{"compound": "C₁₂H₁₈Dy₂N₂NiO₂₀", "space_group": "P-1, #2", "method": "HSE06", "remark": "4f moments left out", "sizes of the largest moments within atomic spheres (Ni) [μB]": 1.70}